| Formula | Symmetry | Method | Remark | Mixing energy relative to Co2CdGe2 and Co2InGe2 in the P-3m1 structure [meV/atom] |
|---|---|---|---|---|
| Co4CdInGe4 | C2/m | PBEsol | doubtful: the cell and its end members may not have kept one structure | -3.979 |